compound	symmetry	case	functional	remark	energy of formation [eV]
triclinic Al<sub>3</sub>In<sub>4</sub>P<sub>6</sub>As	P1	neutral In vacancy defect (site 1 of 4), 28-atom cell, from the pure elements	SCAN	doubtful: it includes the strain energy of another functional's geometry	4.8
hexagonal ordered TiPdIn<sub>0.5</sub>Ga<sub>0.5</sub>	P-6m2	neutral In vacancy defect, 36-atom cell, from the pure elements	r²SCAN+SOC	-	1.3
rhombohedral AgPt<sub>2</sub>Mg<sub>4</sub>	R-3m	neutral Ag vacancy defect, 28-atom cell, from the pure elements	r²SCAN+SOC	doubtful: it includes the strain energy of another functional's geometry	0.7
monoclinic Ag<sub>7</sub>Te<sub>3</sub>Se	Cm	neutral Te on the Ag site (site 2 of 5), 33-atom cell, from the pure elements	HSE06 hybrid DFT	doubtful: it includes the strain energy of another functional's geometry	1.6
monoclinic Al<sub>3</sub>CuNi<sub>2</sub>	P2<sub>1</sub>/m	neutral Cu on the Ni site (site 2 of 2), 24-atom cell, from the pure elements	r²SCAN+rVV10	-	0.9
tetragonal IrNi<sub>3</sub>La<sub>2</sub>Ge<sub>4</sub>	P4mm	neutral Ge on the Ni site (5-fold site), 30-atom cell, from the pure elements	PET-OMat-S (machine-learned potential)	-	0.5
trigonal Ni<sub>2</sub>CoTi<sub>2</sub>Si<sub>4</sub>	P3m1	neutral Ni vacancy defect (next to 5 Si and 3 Ti), 36-atom cell, from the pure elements	MACE-MPA-0 (machine-learned potential)	-	2.0
trigonal IrMgRbCl<sub>6</sub>	P312	neutral Rb interstitial, 27-atom cell, from the pure elements	GGA-PBEsol	-	-0.5